Calculated properties

| Crystal | Symmetry | Case | Method | Electron band mass [m_0] |
|---|---|---|---|---|
| Bi2Sb4S4Te5 | #8 | nanosheet, 2 layers | rVV10 | 0.12 |